Simulation summary

Q: What does DFT (LDA) give for Cs2PuCl6 (P-3m1)?
A: The TDDFT absorption depth at 30.4 nm is 69.5 nm, the TDDFT absorption depth at 58.4 nm is 11.6 nm, the R(30.4 nm) from TDDFT is 0.41 %, the R(58.4 nm) from TDDFT is 9.9 % and the α⁻¹(30.4 nm)/α⁻¹(58.4 nm) is 6.0.